| compound | space group | system | method | remark | result |
|---|---|---|---|---|---|
| ordered Hf0.5Zr0.5Si | Pmn2_1, orthorhombic | - | GGA-PBE | doubtful: it includes the strain energy of another functional's geometry | enthalpy of formation -0.87 eV atom⁻¹ |
| PdHfSi | - | (001) surface slab, roughly 11 Å in thickness, outermost Si sites occupied by Ni | GGA-PBEsol | - | calculated band gap 0.00 eV |